HfF4 adsorbed on Si(100)-(2×1), with one Cl on each dimer atom, coverage 0.85 per nm², intact by rev-vdW-DF2//r2SCAN+rVV10 (remark: not checked against measurements; at best metastable, as a reacted form is lower in r2SCAN+rVV10) => adsorption energy (negative if bound) -0.37 eV
BCl3 adsorbed on α-cristobalite SiO2(101) with 4.9 single silanols per nm², coverage 0.61 per nm², intact by CCSD(T)-corrected RPA+rSE//r2SCAN+rVV10 (remark: not checked against measurements) => adsorption energy (negative if bound) -0.63 eV